compound  space group  system  theory  result  expt.
Au3Cd  I4/mmm, tetragonal  -  DFT-r2SCAN  density 16.19 g/cm3; E_hull (compound itself excluded from the hull) -9 meV per atom; crystal binding energy relative to isolated atoms 2.99 eV per atom; electronic DOS g(EF) 0.24 per eV per atom  -
LiScO2  I41/amd  -  DFT-r2SCAN  density 3.44 g/cm3; E_hull (compound itself excluded from the hull) -67 meV per atom; crystal binding energy relative to isolated atoms 6.07 eV per atom  -
Li2GeO3  Cmc2_1, orthorhombic  -  a calculation of effective masses (r²SCAN on HSE06's structure, without spin-orbit coupling)  ⟨mh*⟩ 3.87 m₀; electron density-of-states effective mass 0.53 m₀; lightest principal electron mass 0.48 m₀; effective electron mass mn* in the direction of largest mass 0.58 m₀; CB to CB+1 separation ΔE at the CBM k-point 3.49 eV; DOS effective mass md* for holes 7.58 m₀  -
Ba6InN2  P-6m2  -  r²SCAN, from the Fermi surface  mean free-carrier plasma frequency ωpl 1.64 eV  -
AgBiS2  R-3m, rhombohedral  -  DFT-r2SCAN  ε_inf 14.64; frequency of the lowest-lying optical mode 61 cm⁻¹; frequency of the highest optical mode at the Γ point (LO–TO splitting included) 253 cm⁻¹; Ag Einstein frequency (other atoms held fixed) 62 cm⁻¹  -
Sr2Y2P3H  R-3m, rhombohedral  temperature: 300  PET-OMat, anharmonic (SCPH), static frequency at 300 K, on a structure that the potential relaxed and DFT didn't  static frequency of the lowest Γ-point optical phonon at 300 K from SCPH with a machine-learned potential 55 cm⁻¹  -
CaTaN2  P6_3/mmc, hexagonal  -  DFT-r2SCAN  density 8.61 g/cm3; E_hull (compound itself excluded from the hull) 29 meV per atom; crystal binding energy relative to isolated atoms 6.32 eV per atom; electronic DOS g(EF) 0.32 per eV per atom  -
LiPO3  Cc  -  r²SCAN+rVV10  E_form -2.46 eV per atom  LiPO3 (monoclinic, P2/c): formation enthalpy -1254.8 kJ/mol, or -2.601 eV/atom (298 K)